First-principles data

r2SCAN run on AgMgSe4Zn2 (I-42m, #121) (remark: without LO-TO splitting) finished: highest phonon wavenumber at q = 0 (without LO–TO splitting) = 288 cm^-1
optB88-vdW run on GeInTe2 (R-3m, #166) finished: density of states within about 0.2 eV of the Fermi energy = 0.462 states/eV per atom, mean magnitude of the group velocity on the Fermi surface = 6.811 10⁵ m/s
r2SCAN run on β-AlLi (Fd-3m, #227), +1.5% (110) biaxial strain finished: density of states within about 0.2 eV of the Fermi energy = 0.154 states/eV per atom, mean magnitude of the group velocity on the Fermi surface = 5.381 10⁵ m/s, direction-averaged Drude plasma frequency = 2.598 eV, strain energy = 2.786 meV atom⁻¹, avg. in-plane stress (+ = tension) = 1.829 GPa
HSE06 run on AgIn2Sc (Fm-3m, #225) finished: formation energy from the elements = -0.23 eV per atom